First-principles data

DD-RSH-CAM gives K2SO3 (P-3m1, no. 164) a calculated E_g^dir − E_g (DD-RSH-CAM) of 0.13 eV.
r²SCAN+D4 gives As4Se2S (R-3m, no. 166) an average volume per atom of 22.8 Å³ per atom.
DFT-r2SCAN gives PbMg7Sb8F40 (P1, no. 1) a magnetic moment of 0.00 μ_B/atom.
r²SCAN+rVV10 predicts that NaInSe2 (R-3m) has a mass per unit volume of 5.19 g/cm^3, an E_compound − E_competing phases of -63 meV/atom and a cohesive energy of the solid of 3.31 eV atom⁻¹.
the RPA on a reaction (on r²SCAN's orbitals, with some energies from r²SCAN) gives β-Nb2C (P-31m, no. 162) (reaction: uptake_O2) (remark: from its rivals and with the correction of another form of a product) a RPA-calculated energy liberated on incorporation of O2 of 8.02 eV per molecule.
DFT-r2SCAN gives a neutral Zn vacancy in KZnAs (P4/nmm) a total magnetic moment difference (cell with one vacancy minus perfect cell) of 0.00 μB.
DFT-r2SCAN predicts that Nd2Ga2Te (R-3m, no. 166) has an average volume per atom of 26.4 Å³ per atom.
r²SCAN+rVV10 predicts that the (100) surface plane of HfTa2C (Cmmm, no. 65) has a specific surface energy of 2.65 J/m².
DFT (LDA) gives BaPd2P4 (I4/mmm, no. 139) (compare: mixture) a V_0 (LDA) of 19.00 Å³ per atom and a LDA-calculated formation enthalpy ΔH_f at 0 K of -0.761 eV atom⁻¹.
DFT-r2SCAN predicts that WPt (Fd-3m, no. 227) has a mass per unit volume of 20.36 g/cm^3, an E_compound − E_competing phases of 312 meV/atom, a cohesive energy of the solid of 6.77 eV atom⁻¹ and a density of states at the Fermi level of 0.88 per eV per atom.
DFT-r2SCAN predicts that the (201) surface plane of ordered Ta0.75Nb0.25C (Cmmm, no. 65) has a specific surface energy of 1.67 J/m².
DFT-HSE06 gives AgGe2Te3 (P-1, no. 2) a calculated E_g^dir of 1.09 eV.
DFT-r2SCAN gives Sc2Zr3N4 (P-3m1, no. 164) an enthalpy of formation of -1.79 eV atom⁻¹.
DFT-HSE06 predicts that Li8Te2O9 (P-1, no. 2) has a calculated bandgap of 4.61 eV.
r²SCAN+rVV10 gives the (331) surface plane of Sc2OsZn (Fm-3m, no. 225) a work function φ of 3.67 eV.
r²SCAN+rVV10 predicts that AgZnGaTe3 (I-42d, no. 122) has an electron density-of-states effective mass of 0.10 m0, a DOS effective mass m_d* for holes of 0.72 m0, a smallest vertical gap to the next band up among states near the conduction band edge of 0.79 eV, a lightest principal electron mass of 0.10 m0, a maximum directional electron effective mass of 0.11 m0 and an absolute CBM offset between spin channels of 0.00 eV.
DFT-r2SCAN predicts that the (111) surface of TiMnIr2 (P4/mmm) has a work function φ of 4.82 eV.
DFT-r2SCAN gives MgZr63 (Im-3m, no. 229) an enthalpy of formation of 0.12 eV atom⁻¹.
r²SCAN, with the LDA for the positron predicts that MgSnN2 (Pna21, no. 33) has a positron bulk lifetime τ_b of 173 ps.
DFT-r2SCAN predicts that DyPd2Ga (Pnma, no. 62) has an enthalpy of formation of -0.94 eV atom⁻¹.
DFT-r2SCAN gives the (110) surface plane of Cr3Si4 (I4/mmm, no. 139) (spin-unpolarized) a specific surface energy of 1.93 J/m².
r²SCAN+rVV10 gives CsLaTe2 (R-3m, no. 166) a mass per unit volume of 5.10 g/cm^3, an E_compound − E_competing phases of -110 meV/atom and a cohesive energy of the solid of 4.26 eV atom⁻¹.
r²SCAN+rVV10 predicts that In31NbTe16Se32 (Cm, no. 8) has a calculated bandgap of 0.76 eV.
DFT-r2SCAN predicts that the (111) surface plane of pyrochlore Sc2Ge2O7 has a specific surface energy of 1.60 J/m².